Simulation summary

Q: What does PBEsol give for Cs2 S3 Si1 [C2/m]?
A: The atomic volume is 32 A^3/atom.

Task: estimate the optB88-vdW result for Co1 Cu2 Pt6 W3 [Cmmm].
Answer: magnetic moment per atom 0.2 μB per atom

Task: estimate the LDA result for Ga1 Sn1 Y1 Zn1 [Pmmm].
Answer: atomic volume 20 A^3/atom

Q: What does PBEsol give for Ge6 Si1 Sn1 [P3m1]?
A: The atomic volume is 24 A^3/atom.

Task: estimate the r2SCAN result for Ga2Al2PSb3 [Amm2].
Answer: lowest optical phonon frequency at Γ (imaginary shown as negative) 48.50 cm^-1, directionally averaged lattice thermal conductivity κ_L at room temperature 20.96 W/m·K and average κ_L at room temperature (isotopically pure) 21.46 W/m·K

Q: What does SevenNet-l3i5 (machine-learned potential) give for Hf2ZrTaTi8 [C2/m]?
A: The atomic volume is 19 A^3/atom.

Q: What does HSE06 give for Cd1 Ge2 Sb4 Zn1 [I-4]?
A: The atomic volume is 30 A^3/atom.

Q: What does r2SCAN give for double perovskite Ba2HoSbO6 (under biaxial strain of -3% in the (001) plane) (remark: not the ground state)?
A: The atomic volume is 14 A^3/atom.